- tetragonal AlPdCaSi₂ [I-4m2], (100) surface plane, 8.1 Å film: HSE06 hybrid DFT (remark: doubtful) density of states within about 0.2 eV of the Fermi energy 0.268 states/eV per atom
- Ru, (10-11) surface plane, 8.2 Å film: HSEsol density of states within about 0.2 eV of the Fermi energy 0.872 states/eV per atom
- cubic Co₂NbMg [Fm-3m], (110) surface plane, 4.2 Å film: r2SCAN meta-GGA density of states within about 0.2 eV of the Fermi energy 0.895 states/eV per atom, spin polarization around the Fermi energy -39.79 %, largest single-site spin moment (m_max) 1.151 μ_B
- hexagonal Sc₃YMg₃ [P6₃/m], (0001) surface plane, 13.1 Å film: HSE03 density of states within about 0.2 eV of the Fermi energy 1.390 states/eV per atom